First-principles data

According to PET-MAD-S 1.6 (machine-learned potential), Cu2 I4 Zn1 in I-42m, no. 121 (+1% uniaxial strain along [100]) has a volume of 31 Å³/atom.